| compound | symmetry | case | functional | remark | dipolar hyperfine constant T for ⁴⁷Ti (A∥ = a$_{iso}$ + 2T) [MHz] |
|---|---|---|---|---|---|
| HfO2 | Pca21 | Ti on Hf's site, charge +1, spin 1/2, about C1 symmetry, nucleus: Ti with 7 O at 1.89 to 2.26 Å, part of the defect, 2.14 Å from the atom with the most spin | PBEsol on HSE06 geometries | transition-metal guests' couplings missed their lab check; a lower, rearranged state exists; the electron may be partly the host's own; the orbital term is left out, and may be large | -0.09 |